Calculated properties

Calculations on orthorhombic Li<sub>3</sub>Pt(OH)S<sub>2</sub> in Immm with r²SCAN yield a net magnetization of 0.0 Bohr magnetons per atom.
Calculations on Tl2Ag7Zn16Al7Te32 in P-42m with HSE yield a computed VBM–CBM gap of 0.9 eV.
Calculations on the (0001) surface of Ti6N7 in P-3m1 with RPBE (remark: on (0001), O nearest to Ti, H to N) yield a DFT-RPBE H<sub>2</sub>O dissociation barrier starting from the gas-phase molecule of 0.40 eV and a transition-state energy E<sub>TS</sub> for dissociative adsorption of H<sub>2</sub>O with the RPBE functional of 0.40 eV.
With r²SCAN+rVV10, we obtain for a (10-1)-oriented surface of triclinic Ca<sub>4</sub>PrTb<sub>3</sub>Al<sub>4</sub>Te<sub>16</sub> in P-1 a surface energy γ of 0.5 J/m^2.
Calculations on cubic Sr<sub>3</sub>SbBr<sub>3</sub> in I4<sub>1</sub>32 with HSE yield a computed min. direct gap of 2.28 eV.
Calculations on the (210) surface of InBH4 in F-43m with HSE06, as a correction to r²SCAN+rVV10 yield an ionization potential from the HSE06 hybrid functional of 5.79 eV and a HSE06 electron affinity of 1.97 eV.
Calculations on tetragonal Sr<sub>4</sub>Ti<sub>3</sub>GeO<sub>12</sub> in P4/mmm with r²SCAN yield a heat of formation of -3.2 eV per atom.
With r²SCAN+rVV10, we obtain for orthorhombic Rb<sub>5</sub>Gd<sub>2</sub>Sc<sub>3</sub>O<sub>10</sub> in Cmcm a heat of formation of -3.0 eV per atom.
Calculations on tetragonal LuNi<sub>3</sub> in P-4m2 with r²SCAN yield a volumetric mass density of 10.79 g cm⁻³, an energy above the convex hull of competing phases of 48 meV/atom, a cohesive energy of the solid of 4.93 eV per atom and a DOS at E<sub>F</sub> of 0.76 per eV per atom.
Calculations on triclinic Fe<sub>10</sub>Pt<sub>17</sub>Al<sub>3</sub> in P-1 with r²SCAN yield a net magnetization of 1.2 Bohr magnetons per atom.
With an optimally tuned hybrid (PBE-based, with a spin-orbit correction), we obtain for half-Heusler LiMgSb in F-43m an excess of the minimum direct energy gap over E<sub>g</sub> as predicted by the optimally tuned hybrid of 0.89 eV.
Calculations on tetragonal Fe<sub>2</sub>AlB<sub>2</sub> in P4/mbm with r²SCAN yield a volumetric mass density of 6.06 g cm⁻³, an energy above the convex hull of competing phases of 22 meV/atom, a cohesive energy of the solid of 5.35 eV per atom and a DOS at E<sub>F</sub> of 0.10 per eV per atom.